Computed values

1. trigonal Ge₃Sn₄Zr in P3m1: SevenNet-l3i5 (machine-learned potential) energy of formation 0.15 eV per atom
2. rhombohedral B₆N₅P in R32: rev-vdW-DF2 energy of formation -0.87 eV per atom
3. SiC in P-6m2: GGA-PBE (remark: doubtful: it includes the strain energy of another functional's geometry) energy of formation 1.04 eV per atom [lab value: SiC (β, cubic, F-43m): formation enthalpy = -65.3 kJ/mol (298 K)]
4. tetragonal CoF₉Fe₂K₃ in P4/mmm: PBE+U energy of formation -2.75 eV per atom